α-Al₂O₃(1-102) (initially bare) after replacement of 6.6 O/nm² with 2 Br per O, surface area of 1.22 nm² per cell; r2SCAN+rVV10 (remark: a rebuilt layer, which a real surface needn't reach; from a provisional projection); arithmetic mean of the Br-Al ICOHP over added Br atoms bonded to 1 Al -6.94 eV; ICOBI bond index of the Br–Al bonds, averaged over added Br with Al coordination number 1 0.94